When InScLa (space group P4/nmm, No. 129) is calculated with r2SCAN, the log moment slope with log volume is 0.40 and the hydrostatic bulk modulus is 50.3 GPa.
When V2NbGe6 (space group C222, No. 21) is calculated with r2SCAN, the log moment slope with log volume is 5.16 and the hydrostatic bulk modulus is 144 GPa.
We ran r2SCAN on VLaOSe2 (space group C2/m, No. 12) and found that its log moment slope with log volume is 0.31 and its hydrostatic bulk modulus is 95.3 GPa.
When Sr2Ba (space group Immm, No. 71) is calculated with r2SCAN, the log moment slope with log volume is 0.55 and the hydrostatic bulk modulus is 10.3 GPa.
When Al4Y5 (space group C2/m, No. 12) is calculated with r2SCAN, the log moment slope with log volume is 0.96 and the hydrostatic bulk modulus is 58.9 GPa.
We ran r2SCAN on Au3Mn (space group Pmmn, No. 59) and found that its log moment slope with log volume is 0.21 and its hydrostatic bulk modulus is 136 GPa.
When Rh4PdGa3 (space group P4/mmm) is calculated with r2SCAN, the log moment slope with log volume is 1.59 and the hydrostatic bulk modulus is 210 GPa.
We ran r2SCAN on Zn8Pt2Mn (space group Immm, No. 71) and found that its log moment slope with log volume is 0.67 and its hydrostatic bulk modulus is 116 GPa.
We ran r2SCAN on CrNdOSe2 (space group C2/m, No. 12) (remark: 4f moments left out) and found that its log moment slope with log volume is 0.41 and its hydrostatic bulk modulus is 100 GPa.
When TiCoNiGa (space group F-43m) is calculated with r2SCAN, the log moment slope with log volume is 0.43 and the hydrostatic bulk modulus is 179 GPa.
We ran r2SCAN on NbV4Ni4P4 (space group I4/m) and found that its log moment slope with log volume is 19.6 and its hydrostatic bulk modulus is 210 GPa.
We ran r2SCAN on W4ZnCu3O16 (space group P1, No. 1) and found that its log moment slope with log volume is 0.13 and its hydrostatic bulk modulus is 98.0 GPa.